r2SCAN ΔSCF on r2SCAN+rVV10 geometries gives a C atom (bonded to H and 2 C; one of 5 alike) of intact adsorbed aniline on dried amorphous SiO2 substrate with exposed, strained silicon sites and 1.4 × 10¹⁴ free OH groups per cm² (coverage 0.69 per nm²) (remark: not checked against measurements; one small patch, and a learned potential made the glass; the surface is metastable, as it has a lower form) a core-level C 1s binding-energy shift (relative to C bonded to H and 2 C in gaseous aniline, 1.39 and 1.40 Å from its heavy neighbours) of 0.82 eV, an initial-state part of the C 1s shift (relative to C bonded to H and 2 C in gaseous aniline, 1.39 and 1.40 Å from its heavy neighbours) of 1.48 eV and a final-state (screening) part of the C 1s shift (relative to C bonded to H and 2 C in gaseous aniline, 1.39 and 1.40 Å from its heavy neighbours) of -0.66 eV.
PBE0-D3(BJ) gives the gas-phase reaction Sr(OMe)2 → Sr(OMe) + OMe a d(Sr-O) to the leaving ligand in the reactant of 2.150 angstrom, a total Mayer-Wiberg bond order to the leaving ligand of 0.32, a k_rel (relaxed force constant) of the bond undergoing dissociation of 198 N/m, a Bader fragment charge of the leaving ligand before dissociation of -0.82 e and an electronic dissociation energy with fragments kept at their geometries in the reactant of 371 kJ mol⁻¹.
PBEsol predicts that silicon-doped wurtzite AlN (6.25% of the cation sites) with 2.08% compensating cation vacancies ((0001) film at 0% biaxial strain, one quasi-random Al44Si3N48 cell, single domain) (remark: not checked against measurements) has an e33 piezoelectric coefficient of 1.60 C/m², an e31 piezoelectric coefficient of -0.62 C/m², an e15 piezoelectric coefficient of -0.35 C/m² and an effective piezoelectric stress coefficient e31,f of a clamped film of -1.10 C/m².
LDA gives polar orthorhombic (Pca2_1) ZrO2, Al on 6.25% of cation sites, compensating O vacancies on 1.56% of O sites, uncompensated O vacancies on 3.12% of O sites (stress-free, one quasi-random Zr30Al2O61 cell) (remark: not checked against measurements) an isotropic aggregate bulk modulus, (KV + KR)/2 of 213 GPa and a Hill shear modulus, GH of 90 GPa.
HSE06 ΔSCF on r2SCAN geometries gives the O atom (of those within 4 Å) whose 1s level changes most at an O vacancy holding one H (charge -1; with two electrons trapped on metals) in In-Ga-Zn oxide (amorphous, 1:3:6 metal atomic ratio) (remark: not checked against measurements; a learned potential made the glass; without the cell's charged background, about 0.2 eV higher per unit of positive charge; some sites may ionize in a larger cell; some sites aren't minima in HSE06; some sites include a lasting rearrangement of the glass; most sites are probably less stable than at charge +1) an average O 1s chemical shift from the mean oxygen binding energy in the defect-free film (12 sites) of -0.47 eV, a minimum ΔEB(O 1s) over 12 sites, referenced to the mean for O in the defect-free film of -1.17 eV and an Eb(O 1s, highest of 12 sites) − Eb(O 1s, defect-free film mean) of 0.20 eV.
DD-PBE0 on HSE06 geometries gives C on N's site next to a vacancy of N in wurtzite AlN (P63mc) (charge +1, spin 1/2, about Cs symmetry, nucleus: Al with 3 N at 1.84 to 1.90 Å, 3.42 Å from the atom with the most spin) (remark: the isotropic part lacks core polarization) a ²⁷Al isotropic hyperfine coupling constant of 43.9 MHz and a ²⁷Al anisotropic hyperfine constant b (A∥ = a + 2b) of 7.90 MHz.
TASK on r2SCAN geometries gives Ta-substituted ZnO (P63mc, Zn-site dopant fraction 2.08%, dopant density 8.8×10²⁰ cm⁻³) (periodic array of neutral dopants, at the undoped r2SCAN lattice, site symmetry 3m, no spin-orbit coupling) (remark: not checked against measurements) a mean energy of the second-lowest Ta d level in the conduction band (above the valence band edge) of 5.79 eV, a bottom of the second-lowest Ta d level in the conduction band (above the valence band edge) of 5.68 eV, a top of the second-lowest Ta d level in the conduction band (above the valence band edge) of 6.10 eV, a filling of the second-lowest Ta d level in the conduction band of 0.0 % and a share on Ta of the second-lowest Ta d level in the conduction band of 53 %.
PBEsol on rescaled r2SCAN geometries predicts that carbon diffusing interstitially in hexagonal Ti (titanium) (P63/mmc, no. 194) (remark: the same calculation in r2SCAN missed its lab check on diffusivities) has a migration energy Em within the (001) plane excluding ZPE of 1.74 eV and a diffusion barrier in the (001) plane with r2SCAN zero-point correction of 1.70 eV.
transition-state theory on RPBE//r2SCAN+rVV10 predicts that the reaction Si-H* + MoOCl4 → Si-MoOCl3* + HCl (ligand exchange on a hydrogen-ended surface) on H-terminated Si(100)-(2×1) with one H per dimer atom (1.18 nm² cell) (remark: not checked against measurements; a higher saddle may lie on the way; the path was followed in a higher electronic state) has a log10 r (r in s⁻¹ per free site), from the gas phase at 1 Torr and 100 °C of -22.1, a log10 r (r in s⁻¹ per free site), from the gas phase at 1 Torr and 200 °C of -17.3, a log10 r (r in s⁻¹ per free site), from the gas phase at 1 Torr and 300 °C of -14.1 and a log10 r (r in s⁻¹ per free site), from the gas phase at 1 Torr and 400 °C of -11.8.
ωB97M-V//r2SCAN+rVV10 gives H2 adsorbed on a full inhibitor layer of chlorotrimethylsilane (bound by SiMe3Cl + H* → SiC3H9* + HCl; 2.7 per nm²) on amorphous Al2O3 film surface with an areal OH density of 7.2/nm² (1.11 nm² cell) (remark: r2SCAN+rVV10 missed its lab check on layers' densities and losses; one patch of a glass that a learned potential made; the slab has a lower form) a molecular E_ads, negative for exothermic adsorption of -0.07 eV.
CCSD(T)//PBE0-D3(BJ) gives the gas-phase reaction SiH3(vinyl) → SiH2 + C2H4 (remark: not checked against measurements) a reaction enthalpy at 298 K of 225.4 kJ mol⁻¹.
ωB97M-V/SMD//B3LYP-D4 with 12 explicit outer waters plus a DLPNO-CCSD(T) correction found without them gives the aqueous equilibrium C2H4N4 ⇌ C2H3N4⁻ + H⁺ (ligand, in any protonation state: 3-amino-1,2,4-triazole) (remark: the method's mean absolute error on like measurements is 1.0 log units) a pKa (25 °C) of 10.4.
transition-state theory on optB88-vdW//r2SCAN+rVV10 gives the reaction HfCp(NMe2)3 → C11H22HfN3* + H* (by C-H scission; HfCp(NMe2)3 = (cyclopentadienyl)tris(dimethylamido)hafnium) at a full inhibitor layer of 3-hexyne (bound by hexyne → C6H9* + ½ H2; 2.7 per nm²), less one molecule per cell, on pristine Cu(111) (1.48 nm² cell, gas at 10 Pa) (remark: not checked against measurements; an unconfirmed saddle; assumes that the H is carried off; the inhibitors move aside, over an unknown barrier; with estimated vibrations) a log10 of the net turnover frequency in s⁻¹ at 150 °C, neglecting competing reactions of -1.7, a log10 of the net turnover frequency in s⁻¹ at 250 °C, neglecting competing reactions of -1.8 and a log10 of the net turnover frequency in s⁻¹ at 350 °C, neglecting competing reactions of -1.9.
r2SCAN with HSE06 band edges gives ruthenium on the carbon site in β-silicon carbide (remark: a further charge may be stable) a highest stable defect charge state of 2 e and a lowest stable charge state of 0.00 e.
r2SCAN gives an In atom (neighbours O at 2.03, 2.11, 2.13 and 2.38 Å; nearest metal In at 3.14 Å; 1.42 Å from the defect) with the most spin in its sphere at an O vacancy (charge +1; the missing O was bonded to 3 In and 1 Zn; nearest metals In at 1.4 Å, In at 2.5 Å, In at 2.6 Å, Zn at 2.6 Å and Zn at 3.6 Å) in In-Ga-Zn oxide (amorphous, 2:1:1 metal atomic ratio) (remark: a learned potential made the glass; it may ionize in a larger cell; this form is never the stable one in HSE06) a Ns↑ − Ns↓ in the atom's PAW sphere of 0.119 electrons, a p-electron spin moment of the atom within its PAW sphere of 0.047 electrons and an atomic d spin population ρd within the PAW radius of 0.001 electrons.
r2SCAN+rVV10//rev-vdW-DF2 predicts that the reaction IrCl(CO)3* + O* → IrCl(CO)2* + CO2* on Ir(111) (remark: this method puts whole depositions too far uphill) has a reaction energy with each species adsorbed separately of 0.39 eV.
r2SCAN+rVV10 predicts that single Na atom on freestanding monolayer h-BN with one B vacancy (where it lands) has a Bader charge on the Na atom of 0.89 e, a μ_Na (Hirshfeld) of 0.01 μ_B, a total spin magnetic moment of 2 μ_B and a shortest Na–N interatomic distance of 2.31 angstrom.
r2SCAN gives TiAl3 (I4/mmm) (D022 structure) a Bader charge of Ti (on the site beside 12 Al) of 0.86 e and a Bader charge of Al (on the site beside 4 Ti and 8 Al) of -0.26 e.
r2SCAN-D4//ωB97X-D3(BJ) predicts that the gas-phase EI fragmentation pathway SiH2(NH2)2 + e⁻ → [SiH2(NH2)]⁺ + NH2 + 2e⁻ (remark: not checked against measurements) has a thermochemical threshold Eth(0 K) of 11.10 eV.
HSE06 gives an O vacancy with added 2 H near the interface of amorphous Al2O3 on amorphous InGaZn4O7 (5.2 Å into the amorphous Al2O3 from interface 1) (remark: one site in one model; a nearby site is lower; a lower state of another sort isn't counted; includes a wider rearrangement of the stack; a lower structure may be missing; not checked against measurements) an interstitial-H binding energy (positive if bound) relative to 2 separate H_i 4.5 Å into amorphous Al2O3, Fermi energy at the a-InGaZn4O7 CBM of -1.29 eV.
HSE06 on r2SCAN+rVV10 geometries gives wurtzite AlN with Gd on 33.3% of the cation sites ((0001) film at -3% biaxial strain, one quasi-random Al32Gd16N48 cell, uniform polarization reversal through the layered hexagonal structure) (remark: 4f levels left out) a calculated band gap Eg (at the transition state) of 2.17 eV.
r2SCAN on r2SCAN+rVV10 geometries predicts that the adsorbed product of the step TiCl4 → TiCl3* + Cl* on Ru(0001)-(2×2) with 0.25 ML of O in hcp sites (coverage 0.99 per nm²) (remark: the product may have lower forms) has a Φ_(surface+adsorbate) of 5.61 eV.
r2SCAN gives a Zn atom (bonded to 5 O at 1.95 to 2.26 Å) in In-Ga-Zn oxide (amorphous, 1:3:2 metal atomic ratio) (defect-free, quenched sample 3) (remark: such values missed their lab check; a learned potential made the glass) a ⁶⁷Zn NMR quadrupolar coupling parameter C_Q of 18.9 MHz and an EFG asymmetry parameter η of 0.77.
RPBE//rev-vdW-DF2 gives PH on Al/Rh-terminated RhAl(110) (remark: the same calculation in rev-vdW-DF2 missed its lab check) a ΔEf [PH3(g)/H2(g) reference] of -0.75 eV.
r2SCAN-D4//ωB97X-D3(BJ) gives the pre-reaction complex for the gas-phase abstraction reaction TiI4 + SiH3 → TiI3 + SiH3I (doublet) (remark: not checked against measurements) a H − H(separated reactants) at 298 K of -2.5 kJ mol⁻¹.
RPBE//rev-vdW-DF2 predicts that AlH(CH3)2(ads) → Al(CH3)2(ads) + H(ads) on θ-CuAl2(001) (Al termination, Cu precoverage 21.9 nm⁻²) (1.46 nm² cell) (remark: the surface itself rearranges; the layer rearranges into a lower form than its reference; an adsorbed state may be short-lived; the layer has a lower arrangement that the search missed; the barrier may be too high, as the path starts above the reactants' lowest state; counts from the reactant's rearranged layer; the layer is metastable; the products may have a lower form, or attract; the top lies below the separated reactants or products) has a reverse activation barrier from the separately adsorbed products of -0.35 eV.
a collision-limit estimate on CCSD(T)//PBE0-D3(BJ) with Lindemann falloff gives the gas-phase reaction AlH2(CH3CH(CH3)O) → AlH2 + CH3CH(CH3)O (remark: not checked against measurements) a common logarithm of an upper bound to k in s⁻¹ at 300 °C, N2 bath gas at 100 Pa of -26.6.
detailed balance with unit sticking on RPBE//rev-vdW-DF2 gives CH2CNH adsorbed on Rh(111) (remark: the same calculation in rev-vdW-DF2 missed its lab check on binding energies) a common logarithm of the desorption rate coefficient k_des in s⁻¹ at 200 °C of 5.9, a common logarithm of the desorption rate coefficient k_des in s⁻¹ at 300 °C of 8.1 and a common logarithm of the desorption rate coefficient k_des in s⁻¹ at 400 °C of 9.6.
RPBE + transition-state theory with r2SCAN vibrations gives a silicon-site vacancy in orthorhombic LuSi (lutetium monosilicide) (Cmcm, no. 63) (remark: the same calculation in r2SCAN missed its lab check on diffusion in compounds; a lower path may exist) a log10 of the defect diffusion coefficient along the a axis in cm²/s at 300 °C of -33.6.
B2GP-PLYP-D3(BJ)//ωB97X-D3(BJ) gives the gas-phase dissociative ionization e⁻ + SiOFBr → SiOF⁺ + Br + 2 e⁻ (remark: not checked against measurements) a thermochemical threshold Eth(0 K) of 13.65 eV.
rev-vdW-DF2 predicts that NH2 adsorbed on Ni(111) (0.85 nm² cell) (remark: not checked against measurements; lies above a mixture of thinner and denser layers in rev-vdW-DF2) has an E_f per adsorbate at 10.6 nm⁻² (average, referenced to NH3(g) and H2(g)) of -0.02 eV.
PBE0-D3(BJ)//ωB97X-D3(BJ) predicts that the gas-phase dissociation TiCl3(NMe2) → TiCl3 + NMe2 (remark: not checked against measurements) has a BDE at 0 K of 2.99 eV.